Computed values

a free-standing (100) film of 6 cation layers cut from polar orthorhombic (Pca21) Hf0.5Zr0.5O2, polar axis c, Hf and Zr in alternate planes, with 1 HF taken up on each face per 26 Å² cell by LDA on r2SCAN+rVV10 geometries (remark: not checked against measurements) => E_surf (mean of both faces, relative to the crystal and free HF at 0 K) 0.07 J/m2, energy above the monoclinic bulk (space group P21/c), with HF referenced to the free molecule at 0 K 62.0 meV per cation, bulk energy of the parent phase with respect to monoclinic P21/c bulk 43.3 meV per cation, energy of adsorption on the initially bare film, per HF (negative when energetically favoured) -2.788 eV
intermediate in the aqueous cleavage of the Si-N bond of Si(NHSiH3)3-NH2 (a cluster model of silicon nitride) by H2PO4⁻, 3 further explicit waters, etchant at 1 mol/L, associative path; at this point: adduct by B3LYP-D4/C-PCM => Si–N_LG distance (LG: leaving group) 2.090 Å, interatomic distance between Si and O in the new bond 1.782 Å, angle between the newly formed bond and the leaving-group bond 175 deg
O vacancy in the vicinity of the a-InGaZnO4/a-HfO2 interface, 2.0 Å into the amorphous InGaZnO4 from interface 2, total charge +2, reaction: H in the O vacancy + H on a nearby anion → the vacancy + H2 by HISS (remark: one path at one site in one model; an end point may not be fully relaxed; may include a change elsewhere in the stack; a higher saddle may be missing; not checked against measurements) => back-reaction barrier, Eb,rev 0.87 eV
a-Al2O3 (7.2 OH/nm²), reaction O-[C3H9Si]* + MoCp2H2 → O-MoH(C5H5)2* + [C3H9Si]H (MoCp2H2 = bis(cyclopentadienyl)dihydridomolybdenum) at a full inhibitor layer of (dimethylamino)trimethylsilane (bound by SiMe3(NMe2) + H* → SiC3H9* + C2H7N; 2.7 per nm²), less one molecule per cell,, cell footprint 1.11 nm² by HSE06-D3(BJ)//r2SCAN+rVV10 (remark: not checked against measurements; from a constrained structure, not a true saddle; one patch of a glass that a learned potential made; the slab has a lower form) => ΔETS (vs. separated reactants) 2.59 eV, reaction barrier from the adsorbed state 3.61 eV